Calculated properties

Task: estimate the DFT-PBEsol result for a NiTeO4(110) slab (#74) (8.5 Å film) (remark: not the ground state; doubtful: the cell isn't fully relaxed).
Answer: EA 5.29 eV